Relaxed structures from a DFT study of interstitial O near the interface of amorphous HfO2 on amorphous InGaZnO4

They can include metastable forms and reference structures, such as a clean host or a free molecule. Learned potentials proposed many of the starting structures, and made any amorphous part.

A periodic cell (Ga20Hf40In20O161Zn20, charge -2), relaxed in r2SCAN:
261
Lattice="11 0 0 0 11 0 0 0 26.3517" pbc="T T T"
O 7.898 1.018 0.018
O 6.088 8.354 0.098
In 1.767 9.277 0.214
O 5.199 0.052 0.437
O 4.413 5.672 0.416
O 3.486 8.239 0.639
Ga 0.9 4.303 0.715
In 9.53 2.153 0.883
O 10.398 5.565 0.855
Zn 5.269 2.002 0.982
O 0.251 7.927 1.095
O 7.621 9.78 1.517
Zn 6.996 7.473 1.623
O 7.198 5.405 1.722
In 4.899 9.546 1.822
In 9.707 9.565 1.841
O 0.78 10.255 1.804
In 1.905 1.017 1.91
O 0.794 2.821 1.979
O 1.867 5.324 1.976
Zn 7.307 0.6 2.091
O 3.681 2.151 2.165
Ga 9.027 5.494 2.209
In 3.686 6.574 2.191
O 6.683 2.432 2.254
O 8.825 7.445 2.254
Ga 0.69 6.738 2.447
O 9.32 0.797 2.58
O 9.284 3.643 2.612
O 5.391 7.744 2.806
O 3.233 10.416 2.786
Zn 3.013 3.738 2.974
Zn 6.223 4.205 3.006
O 2.049 7.776 3.066
O 5.886 10.865 3.409
O 4.491 4.949 3.476
Ga 1.642 9.558 3.516
O 10.479 5.92 3.613
Zn 4.278 0.923 3.67
In 0.165 3.851 3.777
Zn 8.194 2.489 3.858
O 10.367 9.277 3.883
O 1.239 0.601 4.032
In 9.154 7.616 4.514
In 10.236 0.369 4.572
O 2.04 4.062 4.633
O 7.662 6.099 4.632
O 6.793 3.447 4.79
In 5.825 7.313 4.841
O 7.377 8.749 4.926
Ga 6.875 10.463 4.889
O 3.723 6.988 5.104
O 8.238 0.774 5.163
O 10.262 2.657 5.179
O 3.703 1.652 5.303
O 2.002 9.374 5.346
In 3.669 4.972 5.585
Ga 7.245 4.797 5.923
In 2.046 0.502 6.04
Ga 3.107 8.24 6.335
O 6.131 0.148 6.417
Zn 5.212 2.067 6.377
O 5.643 5.632 6.397
O 9.976 7.541 6.462
O 10.972 10.765 6.5
O 4.937 8.648 6.731
Zn 0.427 8.813 6.783
Ga 10.777 3.072 6.911
Ga 7.845 1.111 7.036
O 6.777 2.62 7.345
O 0.158 4.801 7.397
O 8.392 4.963 7.379
O 1.157 1.935 7.502
O 1.872 7.448 7.455
O 3.315 4.397 7.625
Ga 9.824 6.116 7.564
O 2.947 10.131 7.556
Ga 4.841 10.407 7.598
Zn 5.617 7.099 7.736
O 9.367 2.229 7.805
O 4.308 1.263 7.957
Zn 1.783 5.646 8.116
O 8.492 10.721 8.089
Zn 2.778 2.433 8.355
In 10.477 0.462 8.489
O 7.24 7.324 8.729
In 7.869 3.534 8.898
O 0.515 9.535 8.855
O 4.495 6.565 9.24
In 7.592 9.263 9.247
O 5.764 10.321 9.195
Ga 4.267 4.7 9.328
O 10.251 6.659 9.336
Ga 2.305 9.998 9.295
Zn 5.369 1.456 9.558
O 3.861 2.991 9.862
O 6.149 4.598 10.013
O 2.382 5.477 10.108
Ga 10.852 8.326 10.079
O 3.576 8.965 10.119
O 2.03 0.534 10.202
O 7.093 2.025 10.177
O 9.999 0.938 10.456
O 8.989 3.992 10.641
In 6.328 6.689 10.579
Ga 3.115 7.21 10.583
O 9.246 9.022 10.623
Ga 9.601 5.72 10.808
O 1.339 7.923 11.099
Ga 4.934 9.897 11.106
O 6.507 8.788 11.185
O 4.911 0.739 11.349
In 8.19 0.73 11.345
O 1.025 2.784 11.255
In 3.151 1.875 11.527
Zn 0.567 0.628 11.562
Ga 1.653 4.47 11.563
Zn 6.8 3.444 11.673
O 8.162 6.449 11.661
O 0.01 5.329 11.928
O 4.502 6.741 11.878
O 3.285 3.952 12.335
In 10.032 3.224 12.4
In 8.51 8.474 12.553
O 0.265 9.977 12.582
O 4.258 9.454 12.812
O 7.844 2.203 12.865
Ga 4.386 5.237 12.904
Ga 1.004 8.344 12.978
O 8.012 10.543 13.01
O 6.123 4.557 13.155
O 2.56 1.012 13.335
O 10.646 1.506 13.342
O 10.33 7.543 13.406
O 1.977 6.72 13.464
Zn 5.519 8.28 13.502
Zn 7.749 5.791 13.71
O 0.972 3.917 13.759
O 7.198 7.622 13.894
Zn 10.174 10.669 13.946
O 9.342 4.601 13.969
Hf 0.176 5.758 14.148
Zn 3.248 10.351 14.136
Hf 1.34 2.104 14.481
Hf 7.373 0.991 14.589
O 4.235 5.545 14.747
O 1.83 8.875 14.755
O 5.611 2.264 15.056
Hf 2.969 7.156 15.27
O 4.695 8.23 15.344
Hf 5.648 4.245 15.377
O 8.884 10.841 15.392
O 0.617 0.287 15.557
O 8.386 2.343 15.716
O 7.318 5.205 15.709
O 6.051 10.841 15.717
O 1.621 5.697 15.836
O 2.819 2.594 15.866
O 10.16 6.011 15.939
O 0.043 2.733 16.024
O 3.317 10.739 16.061
Hf 9.18 4.241 16.177
Hf 4.49 1.268 16.512
Hf 9.931 1.103 16.568
Hf 1.301 9.737 16.713
Hf 5.841 9.047 16.769
O 7.514 8.044 16.922
O 10.797 8.256 17.133
O 2.405 7.859 17.155
O 5.349 4.246 17.319
Hf 1.73 3.32 17.498
Hf 0.589 6.409 17.451
O 10.879 4.346 17.657
O 10.45 10.585 17.849
O 5.097 7.397 17.909
O 5.83 1.452 18.032
O 8.304 4.578 17.956
Hf 6.748 6.088 18.109
Hf 9.033 8.74 18.137
O 9.311 1.96 18.313
O 3.449 2.253 18.274
O 2.238 10.267 18.36
O 5.092 9.908 18.525
O 2.107 5.125 18.556
O 7.94 10.386 18.564
O 1.005 1.995 18.743
Hf 3.54 8.487 19
Hf 5.211 3.2 19.135
O 8.117 7.152 19.18
Hf 9.821 3.763 19.294
O 10.587 6.116 19.327
Hf 6.302 0.237 19.741
Hf 9.66 0.415 19.652
Hf 2.551 0.828 19.692
O 5.838 5.272 19.669
O 1.659 7.755 19.689
O 9.967 8.893 19.982
O 6.838 2.479 20.15
O 4.553 1.249 20.376
Hf 1.388 5.748 20.373
O 8.628 4.761 20.53
O 0.497 0.146 20.623
O 4.264 7.572 20.644
O 2.993 9.903 20.616
O 0.415 4.027 20.734
O 9.666 2.202 20.782
O 4.159 3.809 20.774
O 8.101 0.153 20.928
Hf 9.263 6.67 20.902
Hf 0.785 9.099 21.044
O 2.269 1.978 21.398
O 5.986 9.894 21.435
Hf 4.691 5.695 21.566
Hf 7.556 3.498 21.725
O 0.168 7.001 21.755
O 7.902 7.799 21.846
Hf 0.377 2.232 21.87
O 2.562 5.91 21.979
Hf 4.186 9.194 22.242
Hf 4.133 2.309 22.309
O 6.529 5.168 22.261
Hf 7.902 9.748 22.389
O 2.085 8.662 22.599
O 10.08 9.516 22.561
O 4.029 0.194 22.826
O 6.167 2.389 22.853
O 8.974 5.616 22.853
O 5.105 7.348 23.073
O 4.166 4.266 23.193
O 8.707 2.883 23.281
O 0.608 0.792 23.437
Hf 1.542 6.934 23.449
O 0.406 3.377 23.517
Hf 7.266 6.685 23.549
O 8.524 0.079 23.99
O 7.265 8.726 24.108
O 3.275 2.095 24.279
Hf 9.687 4.41 24.368
Hf 10.402 10.394 24.367
O 6.13 0.279 24.539
O 3.984 9.233 24.489
Hf 7.302 1.981 24.584
O 0.108 5.999 24.595
O 2.972 6.312 24.693
Hf 4.132 0.213 24.853
O 5.919 5.797 24.872
O 0.621 8.604 24.871
Hf 1.207 2.03 24.992
Hf 4.012 4.319 25.158
O 8.508 6.308 25.248
Hf 4.612 7.387 25.304
O 8.239 3.587 25.638
O 5.58 3.026 25.688
Hf 7.272 10.002 25.782
O 10.799 0.78 25.902
O 10.757 3.311 25.918
Hf 10.166 7.254 25.867
O 9.309 9.229 25.901
O 2.268 3.665 25.975
O 2.39 0.36 26.083
Zn 6.835 4.799 26.284

A periodic cell (Ga20Hf40In20O161Zn20, charge -2), relaxed in r2SCAN:
261
Lattice="11 0 0 0 11 0 0 0 26.3517" pbc="T T T"
O 7.892 1.014 0.02
O 6.083 8.354 0.1
In 1.759 9.278 0.22
O 5.189 0.054 0.443
O 4.406 5.676 0.422
O 3.481 8.242 0.645
Ga 0.895 4.303 0.721
In 9.517 2.159 0.886
O 10.393 5.566 0.859
Zn 5.255 2.005 0.989
O 0.247 7.927 1.097
O 7.612 9.783 1.522
Zn 6.989 7.474 1.627
O 7.195 5.408 1.724
In 4.886 9.551 1.83
In 9.697 9.566 1.841
O 0.768 10.259 1.806
In 1.897 1.018 1.921
O 0.792 2.824 1.987
O 1.864 5.329 1.975
Zn 7.291 0.599 2.094
O 3.676 2.15 2.18
O 6.68 2.436 2.247
Ga 9.022 5.498 2.218
In 3.68 6.577 2.2
O 8.822 7.45 2.247
Ga 0.684 6.738 2.45
O 9.302 0.807 2.59
O 9.284 3.646 2.617
O 5.385 7.75 2.809
O 3.221 10.419 2.795
Zn 3.005 3.745 2.973
Zn 6.222 4.208 3.009
O 2.04 7.781 3.067
O 5.87 10.871 3.415
O 4.489 4.949 3.478
Ga 1.627 9.56 3.522
O 10.473 5.923 3.617
Zn 4.263 0.926 3.693
Zn 8.187 2.48 3.847
In 0.158 3.85 3.789
O 10.356 9.28 3.882
O 1.224 0.593 4.041
In 9.146 7.626 4.516
In 10.216 0.369 4.577
O 2.035 4.072 4.63
O 7.663 6.112 4.618
O 6.817 3.46 4.781
In 5.817 7.319 4.845
O 7.365 8.759 4.935
Ga 6.85 10.47 4.902
O 3.714 6.989 5.101
O 8.216 0.775 5.174
O 10.279 2.641 5.194
O 3.674 1.636 5.33
O 1.987 9.365 5.35
In 3.668 4.971 5.591
Ga 7.252 4.812 5.908
In 2.021 0.496 6.053
Ga 3.095 8.23 6.339
O 6.095 0.149 6.429
O 5.653 5.646 6.383
Zn 5.115 2.074 6.469
O 9.966 7.533 6.466
O 10.947 10.737 6.495
O 4.928 8.633 6.745
Zn 0.425 8.795 6.777
Ga 10.764 3.058 6.933
Ga 7.796 1.117 7.036
O 6.719 2.618 7.363
O 0.147 4.786 7.413
O 8.386 4.96 7.374
O 1.858 7.436 7.462
O 1.112 1.892 7.553
O 3.329 4.42 7.614
Ga 9.822 6.108 7.567
O 2.93 10.101 7.555
Ga 4.828 10.381 7.616
Zn 5.604 7.08 7.745
O 9.324 2.226 7.795
O 4.266 1.212 8.023
Zn 1.793 5.617 8.098
O 8.447 10.72 8.092
In 10.43 0.44 8.463
Zn 2.633 2.125 8.676
O 7.232 7.306 8.736
In 7.849 3.537 8.891
O 0.51 9.543 8.877
O 5.751 10.294 9.217
Ga 4.245 4.662 9.29
O 4.491 6.543 9.255
O 10.235 6.66 9.34
In 7.581 9.243 9.255
Ga 2.301 9.973 9.297
Zn 5.387 1.435 9.576
O 3.867 2.97 9.904
O 6.143 4.575 10.005
O 2.12 0.577 10.148
O 2.379 5.452 10.118
Ga 10.845 8.321 10.086
O 3.564 8.953 10.14
O 7.112 2.008 10.175
O 10.031 0.928 10.439
O 8.986 3.981 10.64
In 6.318 6.663 10.58
Ga 3.111 7.185 10.58
O 9.24 9.027 10.628
Ga 9.597 5.709 10.807
O 1.332 7.902 11.095
Ga 4.938 9.881 11.117
O 6.504 8.763 11.2
In 8.226 0.725 11.337
O 1.071 2.752 11.261
O 4.96 0.725 11.388
Zn 0.615 0.674 11.537
In 3.239 1.889 11.625
Ga 1.656 4.451 11.573
Zn 6.812 3.438 11.666
O 8.157 6.435 11.664
O 0.004 5.306 11.928
O 4.5 6.738 11.889
In 10.012 3.231 12.423
O 3.283 3.95 12.382
In 8.49 8.463 12.551
O 0.325 10.009 12.559
O 4.248 9.445 12.819
O 7.865 2.203 12.859
Ga 4.394 5.24 12.916
Ga 1.013 8.354 12.969
O 8.034 10.542 13.002
O 6.126 4.546 13.155
O 10.655 1.514 13.339
O 2.576 1.003 13.371
O 10.335 7.56 13.393
O 1.974 6.724 13.468
Zn 5.508 8.261 13.502
Zn 7.74 5.787 13.717
O 0.962 3.92 13.763
O 7.19 7.616 13.903
Zn 10.19 10.671 13.915
O 9.336 4.61 13.979
Hf 0.174 5.766 14.15
Zn 3.256 10.331 14.161
Hf 1.337 2.107 14.492
Hf 7.381 0.986 14.585
O 4.243 5.551 14.757
O 1.825 8.874 14.765
O 5.612 2.26 15.051
Hf 2.965 7.155 15.276
O 4.688 8.236 15.347
Hf 5.647 4.24 15.385
O 8.899 10.842 15.374
O 0.623 0.29 15.561
O 8.386 2.341 15.714
O 7.314 5.202 15.717
O 6.062 10.84 15.718
O 1.617 5.697 15.838
O 2.819 2.599 15.872
O 10.158 6.013 15.941
O 0.042 2.733 16.029
O 3.327 10.735 16.079
Hf 9.18 4.242 16.184
Hf 4.493 1.271 16.515
Hf 9.931 1.1 16.566
Hf 1.294 9.735 16.721
Hf 5.837 9.049 16.773
O 7.509 8.043 16.927
O 10.793 8.254 17.14
O 2.4 7.857 17.161
O 5.343 4.234 17.323
Hf 1.729 3.32 17.507
Hf 0.588 6.407 17.457
O 10.876 4.346 17.661
O 10.447 10.583 17.848
O 5.093 7.394 17.91
O 5.828 1.448 18.036
O 8.302 4.577 17.96
Hf 6.743 6.088 18.114
Hf 9.028 8.737 18.142
O 9.309 1.957 18.312
O 3.446 2.25 18.279
O 2.23 10.262 18.368
O 5.091 9.903 18.533
O 2.103 5.125 18.562
O 7.938 10.384 18.564
O 1.002 1.994 18.748
Hf 3.536 8.485 19.006
Hf 5.207 3.196 19.143
O 8.112 7.149 19.185
Hf 9.818 3.759 19.298
O 10.582 6.115 19.331
Hf 6.298 0.234 19.747
Hf 9.657 0.412 19.654
Hf 2.548 0.825 19.697
O 5.832 5.268 19.672
O 1.654 7.753 19.694
O 9.962 8.896 19.984
O 6.835 2.477 20.156
O 4.55 1.248 20.38
Hf 1.383 5.748 20.38
O 8.623 4.756 20.533
O 0.494 0.144 20.626
O 4.259 7.569 20.648
O 2.991 9.901 20.62
O 0.41 4.026 20.737
O 9.663 2.198 20.784
O 4.153 3.808 20.78
O 8.098 0.15 20.929
Hf 9.258 6.665 20.908
Hf 0.779 9.098 21.049
O 2.265 1.975 21.402
O 5.982 9.892 21.44
Hf 4.683 5.693 21.573
Hf 7.55 3.497 21.731
O 0.161 6.999 21.76
Hf 0.373 2.229 21.875
O 7.898 7.796 21.85
O 2.555 5.91 21.985
Hf 4.182 9.193 22.248
Hf 4.127 2.308 22.316
O 6.523 5.167 22.265
Hf 7.9 9.746 22.392
O 2.079 8.662 22.603
O 10.077 9.515 22.564
O 4.024 0.192 22.831
O 6.16 2.388 22.857
O 8.967 5.611 22.856
O 5.099 7.346 23.078
O 4.159 4.265 23.199
O 8.7 2.882 23.287
O 0.604 0.79 23.441
O 0.399 3.375 23.521
Hf 1.535 6.936 23.456
Hf 7.259 6.684 23.554
O 8.518 0.077 23.992
O 7.26 8.725 24.11
O 3.268 2.092 24.282
Hf 9.682 4.408 24.373
Hf 10.396 10.394 24.372
O 6.122 0.278 24.544
O 3.977 9.232 24.494
Hf 7.293 1.979 24.59
O 0.099 5.999 24.599
O 2.965 6.312 24.698
Hf 4.125 0.212 24.859
O 5.912 5.795 24.877
O 0.614 8.603 24.875
Hf 1.2 2.029 24.999
Hf 4.007 4.321 25.165
O 8.5 6.305 25.251
Hf 4.606 7.387 25.311
O 8.236 3.583 25.647
O 5.572 3.025 25.693
Hf 7.265 10.001 25.785
O 10.789 0.78 25.904
O 10.753 3.311 25.924
Hf 10.158 7.252 25.874
O 9.301 9.229 25.906
O 2.264 3.663 25.981
O 2.382 0.361 26.088
Zn 6.834 4.801 26.287

A periodic cell (Ga20Hf40In20O161Zn20, charge -1, net moment 1 μB), relaxed in r2SCAN:
261
Lattice="11 0 0 0 11 0 0 0 26.3517" pbc="T T T"
O 7.882 1.018 0.005
O 6.079 8.377 0.099
In 1.747 9.305 0.23
O 5.189 0.064 0.439
O 4.401 5.704 0.421
Ga 0.9 4.339 0.721
O 3.467 8.263 0.654
In 9.468 2.199 0.859
O 10.401 5.608 0.861
Zn 5.249 2.018 0.975
O 0.228 7.97 1.1
O 7.627 9.802 1.522
Zn 6.989 7.487 1.607
O 7.203 5.426 1.716
In 4.858 9.571 1.828
In 9.7 9.575 1.834
O 0.749 10.302 1.815
In 1.901 1.04 1.921
O 0.871 2.884 2.019
O 1.868 5.389 1.962
Zn 7.268 0.602 2.085
O 3.694 2.146 2.187
O 6.708 2.451 2.197
Ga 9.027 5.532 2.22
In 3.677 6.591 2.217
O 8.812 7.479 2.265
Ga 0.678 6.779 2.453
O 9.266 0.892 2.633
O 9.312 3.683 2.591
O 5.385 7.767 2.795
O 3.21 10.443 2.819
Zn 2.96 3.759 2.906
Zn 6.239 4.184 2.985
O 2.018 7.835 3.088
O 4.504 4.893 3.436
O 5.852 10.891 3.416
O 10.478 5.955 3.625
Ga 1.612 9.609 3.554
Zn 4.248 0.952 3.72
Zn 8.222 2.466 3.789
In 0.146 3.877 3.8
O 10.34 9.316 3.893
O 1.216 0.588 4.076
In 9.143 7.66 4.519
In 10.191 0.39 4.59
O 2.032 4.061 4.608
O 7.694 6.116 4.581
O 6.889 3.431 4.77
In 5.831 7.269 4.796
Ga 6.809 10.464 4.904
O 3.713 6.878 4.973
O 7.327 8.752 4.985
O 8.175 0.733 5.222
O 10.271 2.643 5.2
O 3.642 1.677 5.356
O 2.01 9.376 5.4
In 3.71 4.861 5.541
Ga 7.305 4.81 5.852
In 1.994 0.564 6.102
Ga 3.053 8.069 6.183
O 5.678 5.6 6.318
O 5.963 0.123 6.427
O 9.969 7.545 6.469
O 10.945 10.744 6.496
Zn 4.981 2.046 6.6
O 4.859 8.471 6.705
Zn 0.435 8.803 6.776
Ga 10.71 3.063 6.948
Ga 7.746 1.108 7.045
O 0.137 4.785 7.422
O 8.385 4.946 7.357
O 1.879 7.432 7.44
O 6.6 2.521 7.467
O 1.03 1.899 7.634
O 3.359 4.465 7.592
Ga 9.817 6.114 7.563
Ga 4.882 10.127 7.557
O 3.033 10.304 7.593
Zn 5.638 6.956 7.723
O 9.25 2.224 7.776
Zn 1.805 5.602 8.083
O 8.416 10.707 8.084
O 3.965 1.404 8.191
In 10.394 0.427 8.44
O 7.245 7.301 8.709
O 0.558 9.541 8.849
In 7.826 3.532 8.885
Zn 2.245 2.197 9.112
O 5.745 10.332 9.144
Ga 4.267 4.641 9.263
O 4.536 6.511 9.254
O 10.255 6.668 9.331
In 7.59 9.229 9.253
Ga 2.349 9.948 9.29
Zn 5.426 1.361 9.536
O 4.031 2.914 9.877
O 6.186 4.575 9.995
O 2.423 5.426 10.122
Ga 10.88 8.326 10.071
O 3.634 8.902 10.07
O 7.13 1.986 10.183
O 2.196 0.437 10.306
O 10.075 0.942 10.416
O 8.993 3.971 10.622
In 6.349 6.657 10.575
Ga 3.146 7.154 10.57
O 9.27 9.042 10.604
Ga 9.622 5.696 10.784
O 1.393 2.728 10.919
O 1.373 7.91 11.082
O 6.521 8.779 11.149
Ga 4.935 9.841 11.126
In 8.264 0.706 11.319
O 5.062 0.673 11.397
Zn 0.646 0.631 11.531
Zn 6.787 3.421 11.642
Ga 1.693 4.399 11.596
O 8.194 6.447 11.65
In 3.379 1.851 11.674
O 0.01 5.225 11.894
O 4.54 6.741 11.884
O 3.387 3.925 12.333
In 9.861 3.245 12.479
In 8.555 8.47 12.542
O 0.284 9.968 12.56
O 7.891 2.204 12.848
O 4.23 9.408 12.808
Ga 4.441 5.244 12.91
Ga 1.037 8.339 12.965
O 8.062 10.545 12.992
O 6.173 4.548 13.144
O 10.749 1.545 13.191
O 2.616 0.993 13.382
O 10.373 7.497 13.364
O 2.001 6.704 13.458
Zn 5.525 8.267 13.515
O 1.05 3.889 13.621
Zn 7.749 5.813 13.719
O 7.223 7.648 13.876
Zn 10.221 10.723 13.914
O 9.354 4.626 13.991
Hf 0.214 5.735 14.129
Zn 3.276 10.304 14.176
Hf 1.381 2.11 14.486
Hf 7.384 0.983 14.588
O 4.273 5.553 14.746
O 1.833 8.864 14.751
O 5.621 2.263 15.039
Hf 2.979 7.146 15.276
O 4.693 8.244 15.342
Hf 5.671 4.243 15.387
O 8.924 10.879 15.363
O 0.63 0.315 15.523
O 8.389 2.362 15.697
O 7.332 5.221 15.702
O 6.071 10.839 15.706
O 1.639 5.663 15.828
O 2.838 2.625 15.852
O 0.035 2.778 15.949
O 10.191 6.014 15.919
O 3.328 10.747 16.076
Hf 9.187 4.262 16.193
Hf 4.504 1.279 16.512
Hf 9.95 1.138 16.562
Hf 1.288 9.742 16.714
Hf 5.842 9.052 16.782
O 7.511 8.041 16.922
O 2.391 7.855 17.144
O 10.795 8.258 17.129
O 5.362 4.248 17.319
Hf 0.595 6.413 17.449
Hf 1.752 3.349 17.493
O 10.882 4.342 17.654
O 10.461 10.6 17.815
O 5.09 7.403 17.903
O 5.836 1.458 18.024
O 8.307 4.598 17.96
Hf 6.749 6.101 18.123
Hf 9.031 8.745 18.135
O 9.312 1.971 18.3
O 3.455 2.27 18.263
O 2.227 10.262 18.355
O 5.091 9.915 18.526
O 7.939 10.392 18.541
O 2.111 5.141 18.555
O 1.01 1.991 18.686
Hf 3.535 8.493 19.006
Hf 5.212 3.207 19.143
O 8.117 7.167 19.189
Hf 9.826 3.764 19.3
O 10.585 6.129 19.317
Hf 9.667 0.41 19.642
Hf 6.303 0.245 19.742
Hf 2.55 0.835 19.682
O 5.838 5.279 19.674
O 1.656 7.766 19.687
O 9.971 8.95 19.965
O 6.839 2.487 20.148
O 4.551 1.262 20.366
Hf 1.383 5.763 20.377
O 8.63 4.761 20.532
O 0.509 0.164 20.611
O 4.26 7.581 20.645
O 2.995 9.915 20.608
O 0.417 4.033 20.725
O 9.68 2.196 20.771
O 4.157 3.821 20.777
O 8.104 0.157 20.91
Hf 9.259 6.667 20.912
Hf 0.785 9.117 21.043
O 2.264 1.992 21.379
O 5.984 9.909 21.433
Hf 4.679 5.708 21.576
Hf 7.536 3.517 21.729
O 0.161 7.015 21.748
O 7.907 7.809 21.845
Hf 0.377 2.234 21.875
O 2.553 5.924 21.983
Hf 4.184 9.208 22.246
Hf 4.12 2.321 22.312
O 6.521 5.186 22.265
Hf 7.903 9.761 22.382
O 2.083 8.678 22.594
O 10.084 9.536 22.555
O 4.021 0.206 22.824
O 6.152 2.398 22.846
O 8.967 5.629 22.854
O 5.098 7.363 23.076
O 4.157 4.279 23.197
O 8.688 2.904 23.279
O 0.61 0.806 23.442
O 0.389 3.387 23.522
Hf 1.537 6.956 23.454
Hf 7.256 6.704 23.553
O 8.515 0.096 23.976
O 7.258 8.742 24.101
O 3.258 2.104 24.276
Hf 9.685 4.422 24.366
Hf 10.393 10.413 24.367
O 6.115 0.29 24.536
O 3.971 9.247 24.493
Hf 7.283 1.989 24.578
O 0.099 6.015 24.59
O 2.964 6.329 24.693
Hf 4.117 0.225 24.854
O 5.91 5.813 24.877
O 0.617 8.622 24.874
Hf 1.197 2.05 25.005
Hf 4.009 4.343 25.164
O 8.5 6.319 25.25
Hf 4.599 7.404 25.317
O 5.573 3.04 25.681
O 8.245 3.584 25.651
Hf 7.261 10.015 25.777
O 10.772 0.809 25.9
O 10.759 3.339 25.94
Hf 10.16 7.271 25.863
O 9.296 9.244 25.892
O 2.269 3.684 25.985
O 2.377 0.381 26.094
Zn 6.845 4.817 26.279
